DFT results

r2SCAN+D4 run on Al₂AsGaN₂ (P3m1, no. 156), Hg-on-Al substitution (site 3 of 4), 1-in-16 replacement finished: near-Fermi-level density of states (DOS, window half-width ≈ 0.4 eV) = 0.067 states/eV per atom